- orthorhombic Hf0.5Zr0.5O2(100) on amorphous SiO2, O atom (bonded to 2 Hf at 2.00 to 2.26 Å and 2 Zr at 2.22 to 2.28 Å; 3.2 Å from the defect's centre; 2.4 Å into the orthorhombic Hf0.5Zr0.5O2 from the interface) at an O vacancy with added F (charge +1; 0.4 Å into the orthorhombic Hf0.5Zr0.5O2 from the interface) in a stack: HSE06 ΔSCF (remark: atoms' shifts narrowly missed their lab check; one small model of the interface; the alloy is an ordered stand-in) O 1s CLS vs. the same atom with the defect absent 0.62 eV
- a-Al2O3/β-Ga2O3(-201), O atom (bonded to 3 Ga at 1.82 to 1.98 Å; 4.4 Å from the defect's centre; 5.9 Å into the β-Ga2O3 from the interface) at an O vacancy with added 2 H (charge +4; 2.5 Å into the β-Ga2O3 from the interface) in a stack: HSE06 ΔSCF (remark: atoms' shifts narrowly missed their lab check; one small model of the interface; the glass has partly ordered; includes a wider rearrangement of the stack; atoms move off their sites; the passivant doesn't stay bonded at the defect) O 1s CLS vs. the same atom with the defect absent 0.73 eV
- amorphous In-Ga-Zn oxide (In:Ga:Zn = 3:2:1), O atom (neighbours Zn at 1.97 Å (which has 4 O), Ga at 2.03 Å (5 O), In at 2.06 Å (4 O), In at 2.30 Å (6 O); 2.88 Å from the defect) at an O vacancy with one H 2.3 Å away (charge -1; as H on metal; the missing O was bonded to 2 In and 2 Ga; the metals nearest to the vacant site are In at 1.8 Å, Ga at 2.2 Å, In at 2.4 Å, Ga at 2.4 Å and In at 2.8 Å): LAK ΔSCF on r2SCAN geometries (remark: not checked against measurements; a learned potential made the glass; metals trap two of the electrons, and in HSE06 such forms are almost never as stable as charge +1; without the cell's charged background, about 0.2 eV higher per unit of positive charge) XPS chemical shift ΔEb of the O 1s level relative to its mean in the defect-free film 0.76 eV
- amorphous In-Ga-Zn-O (In:Ga:Zn = 5:1:6), O atom (neighbours Zn at 1.94 Å (which has 3 O), Zn at 1.97 Å (4 O), Zn at 1.99 Å (3 O), Zn at 2.03 Å (4 O); 2.61 Å from the defect) at an O vacancy (charge 0; the missing O was bonded to 2 In and 2 Zn; nearest metals In at 1.7 Å, Zn at 1.7 Å, In at 2.4 Å, Zn at 2.7 Å and Zn at 3.1 Å): HSE06 ΔSCF on r2SCAN geometries (remark: not checked against measurements; a learned potential made the glass) XPS chemical shift ΔEb of the O 1s level relative to its mean in the defect-free film 0.36 eV
- amorphous gallium-zinc oxide (1:2 Ga:Zn), O atom (neighbours Zn at 1.92 Å (which has 4 O), Zn at 1.93 Å (4 O), Zn at 2.02 Å (3 O), Zn at 2.06 Å (5 O); 3.53 Å from the defect) at an O vacancy (charge 0; the missing O was bonded to 1 Ga and 3 Zn; nearest metals Zn at 1.7 Å, Zn at 1.8 Å, Zn at 1.9 Å, Ga at 3.0 Å and Zn at 3.2 Å): r2SCAN ΔSCF (remark: not checked against measurements; a learned potential made the glass; includes a lasting rearrangement of the glass) XPS chemical shift ΔEb of the O 1s level relative to its mean in the defect-free film -0.75 eV
- amorphous indium-zinc oxide (2:1 In:Zn), O atom (neighbours In at 2.11 Å (which has 4 O), In at 2.18 Å (6 O), In at 2.19 Å (5 O), In at 2.23 Å (5 O); 2.67 Å from the defect) at an O vacancy holding one H (charge -1; as H on metal; the missing O was bonded to 3 In; nearest metals In at 1.7 Å, In at 1.9 Å, In at 2.2 Å, In at 3.3 Å and In at 3.7 Å): HSE06 ΔSCF on r2SCAN geometries (remark: not checked against measurements; a learned potential made the glass; it may ionize in a larger cell; metals trap two of the electrons, and in HSE06 such forms are almost never as stable as charge +1; without the cell's charged background, about 0.2 eV higher per unit of positive charge) XPS chemical shift ΔEb of the O 1s level relative to its mean in the defect-free film 0.17 eV
- amorphous HfO2 on amorphous In2O3, O atom (bonded to 3 In at 2.04 to 2.11 Å; 2.9 Å from the defect's centre; 3.2 Å into the amorphous In2O3 from the interface) at an In vacancy with added 3 H (charge 0; 3.4 Å into the amorphous In2O3 from the interface) in a stack: PBEsol ΔSCF on HSE06 geometries (remark: atoms' shifts narrowly missed their lab check; one small model of the interface; includes a wider rearrangement of the stack) O 1s core-electron binding energy shift (ΔCEBE), zeroed at the interior average of the amorphous In2O3 film without the defect -0.33 eV, initial-state contribution to the O 1s core-level shift relative to the mean line position inside defect-free amorphous In2O3 -0.46 eV, final-state contribution to the O 1s core-level shift relative to the mean line inside defect-free amorphous In2O3 0.13 eV
- monoclinic HfO2, S on the O site paired with Sr on the Hf site, charge +2, on the O site with 3 Hf at 2.04 to 2.14 Å, atom: O with 1 S at 1.65 Å, 2 Hf at 2.10 to 2.39 Å and 1 Sr at 2.44 Å, 1.6 Å from the defect: PBEsol ΔSCF on r2SCAN geometries (remark: such values missed their lab check) O 1s XPS chemical shift vs. the equivalent site in the defect-free crystal 2.23 eV, ΔEB(O 1s) relative to the perfect-crystal O site average 2.00 eV